Crystal & Symmetry & System & Functional & Remark & Formation energy [eV] \\
\hline
tetragonal Hg$_{2}$SiS$_{4}$ & I$\bar{4}$ & V$_\text{S}^{0}$ defect, vs. pure elements, 35 atoms/cell & r²SCAN & doubtful: it includes the strain energy of another functional's geometry & 1.7 \\
tetragonal AgCu$_{3}$ & P4/mmm & V$_\text{Cu}^{0}$ defect (next to 4 Ag and 8 Cu), 32-atom cell, Cu-rich growth conditions & r²SCAN & - & 0.9 \\